Computed values

Within GGA-PBEsol, In_{Ag} in AgAuLa2Sb4 (space group P-4m2) (1 in 4) (remark: doubtful) is found to have a ΔE_sub of 0.27 eV.
A neutral Nb-on-Ta antisite (site 1 of 3) in Ta5NbN6 (space group Pmm2) (24-atom cell, from the pure elements) was studied in PET-OMat-S (machine-learned potential), where its formation energy equals 0.09 eV.
Within HSE06@PBE, neutral Si_{Ge} in GeSi2N4 (space group I-42d) (28-atom cell) is found to have a calculated maximum gap around the Fermi energy of 4.657 eV and a calculated highest occupied to lowest unoccupied eigenvalue gap of 4.657 eV.
A neutral Cd interstitial in MgCdZnTe3 (space group P3m1) (24-atom cell, from the pure elements) was studied in PET-OMAD-S (machine-learned potential), where its formation energy equals 1.79 eV.
Within rev-vdW-DF2, a sheet of MoReS4 (space group Pm) (2 layers) is found to have a calculated VBM–CBM gap of 0.00 eV.
Within optB88-vdW, F_{O} (next to 2 Hf) in ordered Hf0.5Zr0.5O2 (space group P-4m2) (1 in 16) (remark: doubtful: it includes the strain energy of another functional's geometry) is found to have a ΔE_sub of 1.81 eV.
Within PET-OMat-S (machine-learned potential), caesium graphite (CsC8) (space group P6/mmm) is found to have an average volume per atom of 14.8 Å³ per atom.
Within GGA-PBE, neutral H_{i} in NiLa2Si3 (space group P-6m2) (24-atom cell, from the pure elements) (remark: doubtful: it includes the strain energy of another functional's geometry) is found to have a formation energy of -0.28 eV.
Al2CuAg (space group P2/m) (under +2.4% of biaxial strain in the (001) plane (on the ordered crystal's own axes)) was studied in GGA-PBE, where its mean density of states in a window of roughly ±0.4 eV centred on EF equals 0.325 states/eV per atom.
AlBN2 (space group Cm) was studied in HSE06@PBE, where its calculated minimum direct band gap equals 4.834 eV.
Within r²SCAN, the (110) surface of Al8TiTa (space group P2/m) (5.1 Å film) is found to have a work function φ of 4.36 eV.
The (001) surface of AgReO4 (space group I41/a) (5.7 Å film) was studied in HSE06@PBE, where its valence band maximum below the vacuum level equals 8.40 eV.
ZnHgCdTe3 (space group Imm2) was studied in GLLB-SC, where its electron effective mass equals 0.05 m₀.
Within vdW-DF2, neutral Ga_{Ag} in delafossite silver gallate (space group R-3m) (28-atom cell, from the pure elements) (remark: doubtful: it includes the strain energy of another functional's geometry) is found to have a formation energy of -0.34 eV.
The (11-20) surface of Nb4C3 (space group R3m) (7.8 Å film) was studied in GGA-PBEsol, where its average nearest-neighbor distance equals 2.096 Å, its z_max − z_min of the slab's atomic positions equals 6.201 Å and its minimum atomic pair distance r_min equals 2.010 Å.
Within GGA-PBE, Sr5CdO6 (space group Pmmm) is found to have a calculated maximum gap around the Fermi energy of 2.084 eV and a calculated highest occupied to lowest unoccupied eigenvalue gap of 2.084 eV.
The (010) surface of Ga3AlPAs3 (space group Cm) (7.9 Å film) was studied in r²SCAN, where its surface energy equals 0.78 J/m^2.
The (100) surface of zirconium orthogermanate (ZrGeO4) (space group Cmmm) (6.5 Å film) was studied in GGA-PBEsol, where its surface energy equals 0.72 J/m^2.
VNbTiN3 (space group C2) was studied in rVV10, where its mean density of states in a window of roughly ±0.4 eV centred on EF equals 0.572 states/eV per atom.
Within PBE+D3(BJ), a sheet of AgP2BiSe6 (space group R-3) (3 layers) is found to have an average nearest-neighbor distance of 2.336 Å, a thickness excluding van der Waals radii of 16.58 Å and a mean interlayer spacing ⟨d⟩ of 6.500 Å.
Within MACE-MPA-0 (machine-learned potential), Zn_{Co} (site 3 of 3) in Co7Fe9 (space group Pm-3m) (1 in 14) is found to have a ΔE_sub of 0.70 eV.
The (11-20) surface of ordered Ga0.25Al0.75Sb (space group R3m) (10.9 Å film) was studied in BLYP+D3, where its valence band maximum below the vacuum level equals 4.34 eV.
Within GGA-PBE, In2Na (space group P6/mmm) is found to have a cell parameter a of 5.181 Å and a cell parameter along the c axis of 3.513 Å.
Within HSE06@PBE, a sheet of SnGeSeTe (space group Pmc21) (2 layers) is found to have a calculated VBM–CBM gap of 1.12 eV.